(01-12) Mg3O6Te surface [#148] / r2SCAN / surface energy per unit area: 1.4 J m-2
Ir2Si2Th [#129] / r2SCAN / E_f: -1.2 eV per atom
F4Lu2O [#51], ion: Sb3+ / r²SCAN with spin-orbit coupling, ΔSCF scaled to measurement / Sb³⁺ A-band absorption energy: 4.34 eV / photon energy of Sb³⁺ luminescence: 2.65 eV
BaN7Si4Y [#186] / r2SCAN / E_f: -1.5 eV per atom
Si, doped with 10^17 cm⁻³ Ga, grown at 1200 °C / VASP (PBEsol with hybrid band edges) (remark: in holes, at the solubility limit) / log10 of the doping limit per cubic centimeter: 20.04
ThZnAsN [R-3m], (0001) surface / r²SCAN+rVV10 / ionization potential (semilocal DFT): 4.54 eV / semilocal electron affinity χ = E_vac − EC: 3.57 eV
Mg2Ti3CdC2 [P3m1] / r2SCAN / D_calc: 4.42 g/cm3 / energy relative to the most stable decomposition products: 12 meV atom⁻¹ / cohesive energy Ec: 4.81 eV per atom / DOS at the Fermi level: 0.29 per eV per atom
ScSiTc [#62] / r2SCAN / net magnetic moment μ: 0.0 μB/atom
I16Pb7Zn [#8], no spin / rev-vdW-DF2 / calculated band gap: 2.2 eV
ClCsO6Sb4 [#191] / HSE06+D3 / E_f: -1.4 eV per atom
Fe2AsS3 [P21] / r2SCAN / D_calc: 5.54 g/cm3 / energy relative to the most stable decomposition products: 75 meV atom⁻¹ / cohesive energy Ec: 3.88 eV per atom
(001) Ge2ScV2Zr surface [#99] / r2SCAN / surface energy per unit area: 1.5 J m-2
4H-SiC, doped with 10^20.27 cm⁻³ Al, grown at 2200 °C with anion share 1 / our DFT code (r²SCAN) / log10 hole carrier concentration (cm-3): 19.97 / log10 of the number of compensating elementary charges per cm³: 15.96 / solute supersaturation Δμ: -0.398 eV
(112) GaZr surface [#141] / r2SCAN / work function φ: 4.3 eV
Hf2N2Po [#71] / HSE06 / calculated minimum direct band gap: 1.04 eV
(001) GeHfMo surface [#62] / r2SCAN / work function φ: 4.3 eV